Calculated properties

Calculations on n-type conduction in cesium lead chloride Cs4PbCl6 in #167 with r²SCAN + SOC (remark: The electrons are so heavy that they may hop rather than move in bands, which the calculation assumes) yield a Seebeck coefficient at 900 K (doping 1e+18 per cm³) of -727 μV/K, a Seebeck coefficient at 900 K (doping 1e+19 per cm³) of -528 μV/K, a Seebeck coefficient at 900 K (doping 1e+20 per cm³) of -329 μV/K and a Seebeck coefficient at 900 K (doping 1e+21 per cm³) of -115 μV/K.